| formula | case | functional | remark | result |
|---|---|---|---|---|
| initially bare 4H-SiC(11-20), after adsorbing 11.2 Cl per nm² | 1.07 nm² cell | r2SCAN+rVV10 | a rebuilt layer, which a real surface needn't reach; this method missed its lab check on level shifts | shift of the vacuum level from the unmodified surface (against the potential deep in the slab) 0.04 eV |
| amorphous In-Ga-Zn oxide (In:Ga:Zn = 10:1:1) | In atom (bonded to 5 O at 2.11 to 2.18 Å), defect-free, quenched sample 7 | LAK on r2SCAN geometries | such values missed their lab check, which had only other elements; a learned potential made the glass | quadrupole coupling C_Q of ¹¹⁵In 206 MHz |